First-principles data

## TaNb2SiC4 (P3m1), B substituting for C (next to 3 Nb and 1 Si), 1 in 16
r2SCAN meta-GGA results
mean density of states in a window of roughly ±0.4 eV centred on E_F: 0.357 states/eV per atom

## CrAg8 (No. 139), neutral Ag vacancy (next to 11 Ag and 1 Cr), periodic cell with 27 atoms
DFT-LDA results
mean density of states in a window of roughly ±0.4 eV centred on E_F: 0.327 states/eV per atom
total spin magnetic moment of the cell: 13.38 μ_B
maximum spin magnetic moment on a single atom: 4.181 μ_B

## Nb4C2SiGe (No. 187), N incorporated on the C sublattice, 1 of 8 replaced
HSE06 hybrid DFT results
mean density of states in a window of roughly ±0.4 eV centred on E_F: 0.300 states/eV per atom

## NdTlS2 (R-3m)
r2SCAN meta-GGA results
mean density of states in a window of roughly ±0.4 eV centred on E_F: 0.060 states/eV per atom
near-E_F spin polarization: 97.83 %
maximum spin magnetic moment on a single atom: 2.738 μ_B

## CaYIr4 (No. 216), neutral interstitial H, periodic cell with 24 atoms
r2SCAN meta-GGA results
mean density of states in a window of roughly ±0.4 eV centred on E_F: 0.702 states/eV per atom

## MoPt2Si3 (No. 26), Cu incorporated on the Pt sublattice (10-fold site), 1 of 8 replaced
HISS results
mean density of states in a window of roughly ±0.4 eV centred on E_F: 0.190 states/eV per atom

## Pt2SSe2Te (No. 8), N incorporated on the S sublattice (site 1 of 2), 1 of 6 replaced
HSE06+D3(BJ) results
mean density of states in a window of roughly ±0.4 eV centred on E_F: 0.122 states/eV per atom

## Zr3AgZn2 (No. 123), neutral Ag-on-Zr antisite defect (13-fold site), periodic cell with 24 atoms
BEEF-vdW results
mean density of states in a window of roughly ±0.4 eV centred on E_F: 0.784 states/eV per atom

## Ni6InSb (No. 187), neutral interstitial H, periodic cell with 24 atoms
GGA-PBEsol results
mean density of states in a window of roughly ±0.4 eV centred on E_F: 0.796 states/eV per atom

## Zr4NbZn3 (No. 123), vanadium incorporated on the Nb sublattice, 1 of 4 replaced
r2SCAN meta-GGA results
mean density of states in a window of roughly ±0.4 eV centred on E_F: 0.767 states/eV per atom
near-E_F spin polarization: -3.15 %
total spin magnetic moment of the cell: 2.868 μ_B
maximum spin magnetic moment on a single atom: 2.382 μ_B

## Hf3Zn3N (Fd-3m), Fe substituting for Zn (6-fold site), 1 in 12
GGA-PBEsol results
mean density of states in a window of roughly ±0.4 eV centred on E_F: 0.621 states/eV per atom
near-E_F spin polarization: -8.16 %
total spin magnetic moment of the cell: 0.489 μ_B
maximum spin magnetic moment on a single atom: 1.367 μ_B

## A15 Mo3Sn (Pm-3n), Sc substituting for Mo, 1 in 24
HSE06 hybrid DFT results
mean density of states in a window of roughly ±0.4 eV centred on E_F: 0.441 states/eV per atom

## SrMg2ScAu4 (No. 166), neutral Au-on-Mg antisite defect, periodic cell with 32 atoms
HSE06 hybrid DFT results
mean density of states in a window of roughly ±0.4 eV centred on E_F: 0.407 states/eV per atom

## L21 MnCo2Sn, Ga incorporated on the Sn sublattice, Ga doping level: 25%
GGA-PBEsol results
mean density of states in a window of roughly ±0.4 eV centred on E_F: 0.514 states/eV per atom
near-E_F spin polarization: 49.74 %
total spin magnetic moment of the cell: 19.11 μ_B
maximum spin magnetic moment on a single atom: 3.263 μ_B

## Ti4PdS8 (No. 12)
HSE06 hybrid DFT results
mean density of states in a window of roughly ±0.4 eV centred on E_F: 0.187 states/eV per atom

## MoPd6In (No. 123), Pb incorporated on the In sublattice, 1 of 4 replaced
GGA-PBEsol results
mean density of states in a window of roughly ±0.4 eV centred on E_F: 0.705 states/eV per atom
near-E_F spin polarization: 13.89 %
total spin magnetic moment of the cell: 2.72 μ_B
maximum spin magnetic moment on a single atom: 0.508 μ_B

## Ti2FeRh2CuAl2 (No. 115), neutral Ti-on-Rh antisite defect (site 1 of 2), periodic cell with 32 atoms
r2SCAN meta-GGA results
mean density of states in a window of roughly ±0.4 eV centred on E_F: 0.435 states/eV per atom
near-E_F spin polarization: -11.96 %
total spin magnetic moment of the cell: 3.165 μ_B
maximum spin magnetic moment on a single atom: 1.347 μ_B

## La3Pt2Zn4 (No. 12), Cu incorporated on the Pt sublattice, 1 of 6 replaced
vdW-DF3-opt2 results
mean density of states in a window of roughly ±0.4 eV centred on E_F: 0.764 states/eV per atom

## BaRhIrSn2 (No. 129), Ag incorporated on the Rh sublattice, Ag doping level: 10%
r2SCAN meta-GGA results
mean density of states in a window of roughly ±0.4 eV centred on E_F: 0.640 states/eV per atom

## Zr5ZnSn3 (No. 193), Au incorporated on the Zn sublattice, 1 of 4 replaced
r2SCAN+SOC results
mean density of states in a window of roughly ±0.4 eV centred on E_F: 0.692 states/eV per atom

## Sr3Mn2FeO9 (No. 156)
r2SCAN meta-GGA results
remark: doubtful
mean density of states in a window of roughly ±0.4 eV centred on E_F: 0.215 states/eV per atom
near-E_F spin polarization: 54.14 %

## WTiC2 (No. 157), Nb incorporated on the Ti sublattice (3-fold site), 1 of 9 replaced
r2SCAN+rVV10 results
mean density of states in a window of roughly ±0.4 eV centred on E_F: 0.416 states/eV per atom

## Sc2SbTe (No. 166), neutral Sb vacancy, periodic cell with 28 atoms
r2SCAN+D3(BJ)-ATM results
mean density of states in a window of roughly ±0.4 eV centred on E_F: 0.591 states/eV per atom

## Sc2Pt3Al (No. 166), Hf incorporated on the Sc sublattice, Hf doping level: 6.25%
GGA-PBEsol results
mean density of states in a window of roughly ±0.4 eV centred on E_F: 0.587 states/eV per atom

## HfTiN (No. 156), neutral Ti-on-Hf antisite defect, periodic cell with 27 atoms
r2SCAN meta-GGA results
mean density of states in a window of roughly ±0.4 eV centred on E_F: 0.704 states/eV per atom

## Zr3Zn3N (No. 227), Si incorporated on the Zn sublattice (12-fold site), 1 of 12 replaced
HSE06 hybrid DFT results
mean density of states in a window of roughly ±0.4 eV centred on E_F: 0.482 states/eV per atom

## CsCl-type ruthenium monosilicide, vanadium incorporated on the Ru sublattice, 1 of 16 replaced
r2SCAN+SOC results
mean density of states in a window of roughly ±0.4 eV centred on E_F: 0.315 states/eV per atom

## CuI3 (No. 2), neutral I vacancy (site 2 of 3), periodic cell with 32 atoms
HSE06 hybrid DFT results
mean density of states in a window of roughly ±0.4 eV centred on E_F: 0.421 states/eV per atom

## Ni2As (No. 225)
revTPSS results
mean density of states in a window of roughly ±0.4 eV centred on E_F: 0.801 states/eV per atom

## TiNbWCo9 (Amm2)
GGA-PBEsol results
remark: doubtful: it relaxed to a cell whose proportions differ from the given one's by over 8%
mean density of states in a window of roughly ±0.4 eV centred on E_F: 1.054 states/eV per atom

## Ga4Fe4N (No. 139)
OFR2 results
mean density of states in a window of roughly ±0.4 eV centred on E_F: 0.820 states/eV per atom
near-E_F spin polarization: -34.16 %
maximum spin magnetic moment on a single atom: 1.806 μ_B

## Rh2In2Sn (No. 127), Ge incorporated on the Sn sublattice, 1 of 6 replaced
HSE12s results
mean density of states in a window of roughly ±0.4 eV centred on E_F: 0.333 states/eV per atom